DFT results

CuInS2 (P63/mmc), neutral S vacancy, 32-atom cell / DFT-PBEsol / largest shift of a host atom 1.170 Å
IGZO (InGaZnO4) (Imma), neutral native O interstitial, calculated in a cell of 28 atoms / DFT-PBEsol / largest shift of a host atom 0.807 Å
Zr6Co4GeSi5 (Cm), neutral O interstitial, 48-atom cell / DFT-PBEsol / largest shift of a host atom 0.270 Å
Cu6GaSn (P-6m2), neutral H in an interstitial position, calculated in a cell of 24 atoms / DFT (r2SCAN) / largest shift of a host atom 0.048 Å
Sc2InGaO6 (P-3m1), neutral Cu in an interstitial position, calculated in a cell of 30 atoms / DFT-PBEsol / largest shift of a host atom 0.811 Å
demicheleite-(Cl) (bismuth sulfide chloride), neutral H in an interstitial position, calculated in a cell of 24 atoms / PBE+D3(BJ) / largest shift of a host atom 0.484 Å
delafossite copper indium oxide, neutral O monovacancy, calculated in a cell of 28 atoms / DFT-PBEsol / largest shift of a host atom 0.405 Å
AlIn3P4 (P-43m), neutral P interstitial, 32-atom cell / DFT (r2SCAN) / largest shift of a host atom 1.245 Å
TiGeCSi (P3m1), neutral native Ge interstitial, calculated in a cell of 36 atoms / DFT-PBEsol / largest shift of a host atom 3.212 Å
LiYCu4 (F-43m), neutral O interstitial, 24-atom cell / DFT-PBEsol / largest shift of a host atom 0.319 Å
Ag5Pb2O6 (P-31m), neutral N in an interstitial position, calculated in a cell of 26 atoms / DFT (r2SCAN) / largest shift of a host atom 1.253 Å
ordered InP0.8Sb0.2 (I-4), neutral native Sb interstitial, calculated in a cell of 30 atoms / DFT-PBEsol / largest shift of a host atom 1.535 Å